First-principles data

compound & system & theory & remark & ¹⁷O C_Q [MHz] \\
\hline
underdense amorphous InGaZnO$_{4}$ of density 5.24 g/cm³ & O atom (bonded to 2 In, 1 Ga and 1 Zn at 1.83 to 2.36 Å), defect-free, melt-quenched sample 3 & HSE06 on r²SCAN geometries & such values missed their lab check; a learned potential made the glass & -2.72 \\